Compound  Symmetry  Functional  DP constant for holes [eV]
monoclinic ordered GeSe0.5S0.5  P21/m  strained cells' levels (r2SCAN, without spin-orbit coupling)  2.8